Computed values

SnCe<sub>2</sub>S<sub>5</sub> in #55 by r²SCAN (remark: the magnetic order is undecided) -> magnetic moment 0.23 μB/atom